crystal  case  theory  remark  result
glassy Al2O3  one Ne atom, at one cell's bottleneck, in a ring of 4 Al and 4 O atoms, centred 1.62 Å from the nearest atom of the undisturbed glass, closest contact Ne to O 2.19 Å  r²SCAN+rVV10  not checked against measurements; a learned potential made the glass; bonds of the glass change  overall permeation barrier along the optimal minimum-energy path (MEP) through the glass, referenced to the isolated gas species 2.83 eV; bottleneck energy of the easiest diffusion path through the glass, relative to the most stable site 2.62 eV; ΔZPE (permeation barrier) 0.05 eV
the gas-phase dissociative ionization e⁻ + SeBr(NH2) → SeBr⁺ + NH2 + 2 e⁻  -  PBE0-D3(BJ)//ωB97X-D3(BJ)  not checked against measurements  thermochemical reaction threshold ΔE(0 K) 11.57 eV
initially bare W(110), after adsorbing 3.5 F per nm²  0.85 nm² cell  r²SCAN+rVV10  -  ⟨q_Bader⟩, added F, CN_W = 2 -0.72 e; average F-W distance for added F with 2 bonded W neighbors 2.116 Å
CH3N adsorbate on Ru(0001)  -  rev-vdW-DF2  -  shortest N–Ru bond length between adsorbate and surface 2.01 Å; d_C–H of the adsorbed species 1.10 Å; d_C–N of the adsorbed species 1.46 Å